DFT results

LiRhS2 (P-3m1) by HSE12s → incompressibility 79 GPa
YPt6B2 (P-31m), Cl substitutional on B (Cl(B)), on 1 of 6 sublattice sites by PBEsol → electronic DOS in a window of about ±0.4 eV centered on the Fermi energy 0.327 states/eV per atom
LaYZn2In2 (P-3m1) by HSE06 → electronic DOS in a window of about ±0.2 eV centered on the Fermi energy 0.437 states/eV per atom
HfZr4Zn5 (P4/mmm), Mo substitutional on Hf (Mo(Hf)), on 1 of 4 sublattice sites by r²SCAN → substitution energy 1.7 eV